First-principles data

Task: estimate the LAK result for In3Ga3AlSb7 [R3m, No. 160] (-3% [0001] uniaxial strain).
Answer: strain energy 8.206 meV atom⁻¹ and longitudinal stress in uniaxial tension (+) or compression (−) -2.523 GPa

Q: What does PET-MAD-S 1.6 (machine-learned potential) give for zinc-blende InSb [F-43m] (-1.2% uniaxial strain along [111])?
A: The strain energy is 0.986 meV atom⁻¹ and the longitudinal stress in uniaxial tension (+) or compression (−) is -0.802 GPa.

Task: estimate the r2SCAN+rVV10 result for SeS2 (selenium disulphide) [C2, No. 5] ((010)-plane biaxial strain: -1%).
Answer: strain energy 1.057 meV atom⁻¹ and mean biaxial stress (tension positive) -0.669 GPa

Q: What does GFN1-xTB (tight binding) give for ordered Ge0.875Si0.125 [Amm2, No. 38] (shear strain of +6.75% between the [001] and [100] directions)?
A: The strain energy is 13.70 meV atom⁻¹ and the τ_shear is 2.652 GPa.

Q: What does MACE-MPA-0 (machine-learned potential) give for ordered AlAs0.5Sb0.5 [F-43m, No. 216] ((001)-plane biaxial strain: -0.5%)?
A: The strain energy is 0.321 meV atom⁻¹ and the mean biaxial stress (tension positive) is -0.393 GPa.

Q: What does MACE-MPA-0 (machine-learned potential) give for ordered ScIn0.5Ga0.5O3 [R3, No. 146] ((10-10)-plane biaxial strain: -2.25%)?
A: The strain energy is 9.929 meV atom⁻¹ and the mean biaxial stress (tension positive) is -6.015 GPa.

Task: estimate the PET-OMat-S (machine-learned potential) result for InScMn2O6 [P-3m1, No. 164] ((0001)-plane biaxial strain: -2.4%).
Answer: strain energy 12.11 meV atom⁻¹ and mean biaxial stress (tension positive) -7.078 GPa

Q: What does MACE-MPA-0 (machine-learned potential) give for TaZrSi2 [R-3m, No. 166] ((0001)-plane biaxial strain: +2%)?
A: The strain energy is 6.700 meV atom⁻¹ and the mean biaxial stress (tension positive) is 2.940 GPa.

Q: What does SevenNet-l3i5 (machine-learned potential) give for ZrTa8AlC6 [P-6m2, No. 187] ((0001)-plane biaxial strain: +0.8%)?
A: The strain energy is 1.740 meV atom⁻¹ and the mean biaxial stress (tension positive) is 2.569 GPa.

Q: What does SevenNet-0 (machine-learned potential) give for MnPdTe2 [P-3m1] (-1% uniaxial strain along [0001])?
A: The strain energy is 0.386 meV atom⁻¹ and the longitudinal stress in uniaxial tension (+) or compression (−) is -0.538 GPa.

Task: estimate the PET-OMat-S (machine-learned potential) result for MgPb2S2Se [Imm2, No. 44] ((001)-plane biaxial strain: -1.5%).
Answer: strain energy 3.453 meV atom⁻¹ and mean biaxial stress (tension positive) -1.492 GPa

Q: What does SevenNet-l3i5 (machine-learned potential) give for ZrTa4C5 [R-3m, No. 166] ((0001)-plane biaxial strain: -1%)?
A: The strain energy is 3.518 meV atom⁻¹ and the mean biaxial stress (tension positive) is -4.897 GPa.

Task: estimate the DFT-PBE result for rutile germanium(IV) oxide ((001)-plane biaxial strain: +0.5%).
Answer: strain energy 0.318 meV atom⁻¹ and mean biaxial stress (tension positive) 1.494 GPa

Task: estimate the DFT-PBE result for PtPdSi2 [Pmc2_1, No. 26] ((001)-plane biaxial strain: -3%).
Answer: strain energy 22.00 meV atom⁻¹ and mean biaxial stress (tension positive) -7.550 GPa

Q: What does PET-OMat-S (machine-learned potential) give for FePtPdNi [Pmmm, No. 47] (+1.5% (010) biaxial strain, out-of-plane dimension fixed)?
A: The strain energy is 6.979 meV atom⁻¹ and the mean biaxial stress (tension positive) is 5.404 GPa.

Task: estimate the DFT-PBEsol result for ZrNbO4 [P-4m2] (+1.5% biaxial strain in the (001) plane, other dimensions held).
Answer: strain energy 8.714 meV atom⁻¹ and mean biaxial stress (tension positive) 8.966 GPa

Q: What does DFT-PBEsol give for ordered In0.4Ga0.6As [R3m, No. 160] ((0001)-plane biaxial strain: +1%)?
A: The strain energy is 1.880 meV atom⁻¹ and the mean biaxial stress (tension positive) is 1.270 GPa.

Q: What does MACE-MPA-0 (machine-learned potential) give for WMo5 [C2/m, No. 12] ((100)-plane biaxial strain: +1%)?
A: The strain energy is 4.149 meV atom⁻¹ and the mean biaxial stress (tension positive) is 4.145 GPa.

Q: What does DFT-r2SCAN give for CsCu2Cl3 [Cmcm] (+1.6% biaxial strain in the (001) plane)?
A: The strain energy is 0.494 meV atom⁻¹ and the mean biaxial stress (tension positive) is 0.254 GPa.

Task: estimate the PET-OMAD-S (machine-learned potential) result for WCu [P4/mmm] (-1% biaxial strain in the (001) plane).
Answer: strain energy 2.937 meV atom⁻¹ and mean biaxial stress (tension positive) -3.464 GPa

Task: estimate the DFT-PBE result for Al2NP [R3m] (-1.5% biaxial strain in the (0001) plane).
Answer: strain energy 4.845 meV atom⁻¹ and mean biaxial stress (tension positive) -3.259 GPa

Task: estimate the SevenNet-l3i5+D3(BJ) (machine-learned potential) result for ordered SrHf0.5Ti0.5O3 [I4/m, No. 87] (-1.5% (001) biaxial strain, out-of-plane dimension fixed).
Answer: strain energy 6.714 meV atom⁻¹ and mean biaxial stress (tension positive) -5.711 GPa

Q: What does PBE+D3(BJ) give for beta-gallium monosulfide [P6_3/mmc, No. 194] (+3% (0001) biaxial strain, out-of-plane dimension fixed)?
A: The strain energy is 15.71 meV atom⁻¹ and the mean biaxial stress (tension positive) is 3.643 GPa.

Q: What does DFT-PBE give for ordered CdSe0.5S0.25Te0.25 [Pmm2, No. 25] (+3% axial strain along [100] at fixed cross-section)?
A: The strain energy is 4.924 meV atom⁻¹ and the longitudinal stress in uniaxial tension (+) or compression (−) is 1.947 GPa.

Task: estimate the r2SCAN+D3(BJ) result for 1T-stannic sulfide ((0001)-plane biaxial strain: -2.4%).
Answer: strain energy 14.36 meV atom⁻¹ and mean biaxial stress (tension positive) -4.333 GPa

Q: What does SevenNet-0 (machine-learned potential) give for WRe7 [Pmmm, No. 47] (+3% [100] uniaxial strain)?
A: The strain energy is 3.794 meV atom⁻¹ and the longitudinal stress in uniaxial tension (+) or compression (−) is 2.577 GPa.

Task: estimate the DFT-PBE result for ordered Mg0.5Zn0.5O [P3m1, No. 156] (+3% (0001) biaxial strain, out-of-plane dimension fixed).
Answer: strain energy 16.60 meV atom⁻¹ and mean biaxial stress (tension positive) 7.643 GPa

Q: What does MACE-MPA-0 (machine-learned potential) give for wurtzite Si0.5Ge0.5 [P6_3mc, No. 186] ((0001)-plane biaxial strain: +2.4%)?
A: The strain energy is 13.01 meV atom⁻¹ and the mean biaxial stress (tension positive) is 3.779 GPa.

Task: estimate the PET-OMat-S (machine-learned potential) result for Sr2TiRuO6 [P4/mmm, No. 123] ((100)-plane biaxial strain: +2.4%).
Answer: strain energy 12.87 meV atom⁻¹ and mean biaxial stress (tension positive) 6.685 GPa

Task: estimate the MACE-MPA-0 (machine-learned potential) result for TiW [Cmmm, No. 65] ((001)-plane biaxial strain: -1%).
Answer: strain energy 3.388 meV atom⁻¹ and mean biaxial stress (tension positive) -3.461 GPa

Q: What does PET-OMat-S (machine-learned potential) give for ordered KTa0.5Nb0.5O3 [Fm-3m, No. 225] ((001)-plane biaxial strain: -0.8%)?
A: The strain energy is 2.335 meV atom⁻¹ and the mean biaxial stress (tension positive) is -3.609 GPa.

Q: What does Tersoff (force field) give for C [Fd-3m] (+4.5% uniaxial strain along [001])?
A: The strain energy is 36.29 meV atom⁻¹ and the longitudinal stress in uniaxial tension (+) or compression (−) is 44.80 GPa.